Simulation summary

hydroxylated monoclinic HfO2(-111), with 2.3 terminal OH and 2.3 bridging OH per nm², reaction O-H* + HfCl4 → O-HfCl3* + HCl at a full inhibitor layer of aniline (bound by aniline + OH* → C6H6N* + H2O; 4.6 per nm²), less one molecule per cell,, 1.31 nm² cell, gas at 10 Pa; transition-state theory on optB88-vdW//r²SCAN+rVV10 (remark: not checked against measurements; with estimated vibrations); log10 of the rate constant of the reaction from the adsorbed state in s⁻¹ (250 °C) 3.1